{"compound": "pyrite-type SiN2", "system": "under uniaxial strain of +2.4% in the [001] direction", "method": "GFN1-xTB (tight binding)", "remark": "doubtful", "hole effective mass (harmonic mean over directions) [m_0]": 1.202}
{"compound": "C2H9N11O8", "space_group": "#15", "system": "external pressure of 2 GPa", "method": "vdW-DF3-opt2", "hole effective mass (harmonic mean over directions) [m_0]": 3.981}
{"compound": "LuInTe3", "space_group": "Cmc21", "method": "r2SCAN+D3(BJ)", "hole effective mass (harmonic mean over directions) [m_0]": 0.375}
{"compound": "BiNS2F6", "space_group": "#65", "system": "shear strain of +2.25% between the [100] and [010] directions", "method": "rev-vdW-DF2", "remark": "doubtful", "hole effective mass (harmonic mean over directions) [m_0]": 2.036}
{"compound": "HMnOI", "space_group": "#26", "system": "(010) plane strained biaxially by -2%", "method": "r2SCAN meta-GGA", "hole effective mass (harmonic mean over directions) [m_0]": 0.517, "maximum atom-resolved spin moment [μB]": 4.517, "strain energy Es [meV atom⁻¹]": 3.544, "⟨σ∥⟩ (tension positive) [GPa]": -1.550}
{"compound": "CaF2", "space_group": "Fm-3m", "system": "-1% uniaxial strain along [111]", "method": "mBJ", "hole effective mass (harmonic mean over directions) [m_0]": 2.708}
{"compound": "Sr2Ca2Sb2Te", "space_group": "I4/mmm", "method": "MS1", "hole effective mass (harmonic mean over directions) [m_0]": 0.311}
{"compound": "Ag2MgSiTe4", "space_group": "#121", "system": "under uniaxial strain of -1% in the [110] direction", "method": "r2SCAN meta-GGA", "hole effective mass (harmonic mean over directions) [m_0]": 0.288, "strain energy Es [meV atom⁻¹]": 0.421, "σ (uniaxial, tension positive) [GPa]": -0.419}
{"compound": "ScNaCs2Cl6 double perovskite", "system": "same cell size and shape as Cs2NaTbCl6", "method": "DFT (PBEsol)", "remark": "doubtful", "hole effective mass (harmonic mean over directions) [m_0]": 1.903}
{"compound": "AlIn4P4Sb", "space_group": "#44", "system": "external pressure of 1 GPa", "method": "MGGAC", "remark": "doubtful", "hole effective mass (harmonic mean over directions) [m_0]": 0.297}
{"compound": "CuMgRbTe2", "space_group": "#119", "system": "under uniaxial strain of +3% in the [110] direction", "method": "DFT-LDA", "remark": "doubtful", "hole effective mass (harmonic mean over directions) [m_0]": 0.494}
{"compound": "B2PAs", "space_group": "#122", "system": "under uniaxial strain of +1.6% in the [001] direction", "method": "TASK", "hole effective mass (harmonic mean over directions) [m_0]": 0.217}
{"compound": "InGdCl6", "space_group": "#15", "method": "rev-vdW-DF2", "remark": "doubtful", "hole effective mass (harmonic mean over directions) [m_0]": 1.361}
{"compound": "PbBaPCl", "space_group": "#160", "method": "r2SCAN meta-GGA", "hole effective mass (harmonic mean over directions) [m_0]": 1.194, "shear modulus (VRH average) [GPa]": 12.58, "aggregate Young's modulus Y (VRH) [GPa]": 31.82, "stiffness matrix element C11 [GPa]": 54.97, "stiffness matrix element C12 [GPa]": 17.09}
{"compound": "C6H8N2O2", "space_group": "P21/c", "method": "r2SCAN+rVV10", "hole effective mass (harmonic mean over directions) [m_0]": 2.641}
{"compound": "Au2TlKI4", "space_group": "#23", "system": "(010) plane strained biaxially by -3.6%", "method": "HSE06 hybrid DFT", "remark": "doubtful: two programs disagree under PBEsol", "hole effective mass (harmonic mean over directions) [m_0]": 1.585}